Computed values

[RPBE] Mn2PtNi [Pmmm], +1.5% biaxial strain in the (001) plane (remark: doubtful): frequency of the lowest Γ-point optical mode (negative values denote imaginary frequencies) = 104.8 cm⁻¹
[GFN1-xTB (tight binding)] MoSSe [P-6m2], +6.75% shear strain between [11-20] and [1-100]: frequency of the lowest Γ-point optical mode (negative values denote imaginary frequencies) = 17.34 cm⁻¹
[MACE-MPA-0 (machine-learned potential)] VAg3 [Pm-3m]: frequency of the lowest Γ-point optical mode (negative values denote imaginary frequencies) = 83.78 cm⁻¹
[PET-OMAD-S (machine-learned potential)] merenskyite (PdTe2), +2.25% shear strain between [1-100] and [0001]: frequency of the lowest Γ-point optical mode (negative values denote imaginary frequencies) = 71.00 cm⁻¹
[PET-OMat-S (machine-learned potential)] In5PAs2Sb2 [R3m]: frequency of the lowest Γ-point optical mode (negative values denote imaginary frequencies) = 23.58 cm⁻¹
[MACE-MPA-0+D3(BJ) (machine-learned potential)] Hf4Ti2SiGeO16 [P-4m2]: frequency of the lowest Γ-point optical mode (negative values denote imaginary frequencies) = 65.93 cm⁻¹
[SevenNet-0+D3(BJ) (machine-learned potential)] Ga4TeSe3 [P3m1], +0.5% uniaxial strain along [0001]: frequency of the lowest Γ-point optical mode (negative values denote imaginary frequencies) = 17.70 cm⁻¹
[LDA] α-Ti, +1.5% uniaxial strain along [1-100]: frequency of the lowest Γ-point optical mode (negative values denote imaginary frequencies) = 106.8 cm⁻¹
[GGA-PBEsol] RuPt2Ni [P4/mmm], -1.2% uniaxial strain along [110]: frequency of the lowest Γ-point optical mode (negative values denote imaginary frequencies) = 114.1 cm⁻¹
[rev-vdW-DF2] SnO2, ultrathin sheet: frequency of the lowest Γ-point optical mode (negative values denote imaginary frequencies) = 367.6 cm⁻¹
[SevenNet-l3i5 (machine-learned potential)] LiBiHfZrO6 [I-4]: frequency of the lowest Γ-point optical mode (negative values denote imaginary frequencies) = -261.6 cm⁻¹
[r²SCAN] rutile ZnF2, +2.25% shear strain between [001] and [100]: frequency of the lowest Γ-point optical mode (negative values denote imaginary frequencies) = 57.69 cm⁻¹, one-third of the trace of the high-frequency dielectric tensor = 2.417, directionally averaged long-wavelength refractive index = 1.555; vs experiment: unstrained ZnF2 (rutile, P42/mnm): refractive index 1.497 (single crystal)